{"formula": "Y-Ni-In compound YNiIn", "sg": "Pnma", "xc": "r2SCAN", "400–700 nm absorption cross section per volume of a sphere in water in the small-particle limit [μm²/μm³]": 18, "700–1350 nm absorption cross section per volume of a sphere in water in the small-particle limit [μm²/μm³]": 5.4}